LiMgN (space group Pnma) / DD-RSH-CAM / theoretical excess of the smallest direct bandgap over the fundamental bandgap at the DD-RSH-CAM level: 0.00 eV
tetragonal ordered Cd0.5Zn0.5GeAs2 (space group I-4) / DD-RSH-CAM with spin-orbit coupling / theoretical excess of the smallest direct bandgap over the fundamental bandgap at the DD-RSH-CAM level: 0.00 eV
ZnGeO3 ilmenite / DD-RSH-CAM with spin-orbit coupling / theoretical excess of the smallest direct bandgap over the fundamental bandgap at the DD-RSH-CAM level: 0.21 eV
Rb2AgNbS4 (space group Fddd) / DD-RSH-CAM with spin-orbit coupling / theoretical excess of the smallest direct bandgap over the fundamental bandgap at the DD-RSH-CAM level: 0.01 eV
monoclinic As2 Ga2 Sr1 (space group P2/m) / DD-RSH-CAM with spin-orbit coupling / theoretical excess of the smallest direct bandgap over the fundamental bandgap at the DD-RSH-CAM level: 0.00 eV
cubic O7 Sc2 Ti2 (space group Fd-3m) / DD-RSH-CAM / theoretical excess of the smallest direct bandgap over the fundamental bandgap at the DD-RSH-CAM level: 0.07 eV
cubic La2 O7 Pt2 (space group Fd-3m) / DD-RSH-CAM with spin-orbit coupling / theoretical excess of the smallest direct bandgap over the fundamental bandgap at the DD-RSH-CAM level: 0.18 eV
Sr2CaP2 (space group Pnma) / DD-RSH-CAM with spin-orbit coupling / theoretical excess of the smallest direct bandgap over the fundamental bandgap at the DD-RSH-CAM level: 0.00 eV
zincblende GaAs (space group F-43m) / DD-RSH-CAM with spin-orbit coupling / theoretical excess of the smallest direct bandgap over the fundamental bandgap at the DD-RSH-CAM level: 0.00 eV
rhombohedral Cd1 In1 Sb1 Te1 (space group R3m) / DD-RSH-CAM with spin-orbit coupling / theoretical excess of the smallest direct bandgap over the fundamental bandgap at the DD-RSH-CAM level: 0.00 eV
monoclinic Ca1 Ge4 O9 (space group C2) / DD-RSH-CAM with spin-orbit coupling / theoretical excess of the smallest direct bandgap over the fundamental bandgap at the DD-RSH-CAM level: 0.00 eV
cadmium thiogallate (CdGa2S4) / DD-RSH-CAM with spin-orbit coupling / theoretical excess of the smallest direct bandgap over the fundamental bandgap at the DD-RSH-CAM level: 0.00 eV